Calculated properties

Formula	Space group	Case	Method	Remark	Highest phonon wavenumber at q = 0 (without LO–TO splitting) [1/cm]
paraelectric BaAl₂O₄	-	+5.4% shear strain between [1-100] and [0001]	DFT-r2SCAN	without LO-TO splitting	945
NiCo₂Cd₃	#123	-	DFT-PBEsol	without LO-TO splitting	222
AgLaZnIn₂	#107	-	SevenNet-0 (machine-learned potential)	without LO-TO splitting	184
BaAgInSn₂	#44	-	DFT-PBEsol	without LO-TO splitting	163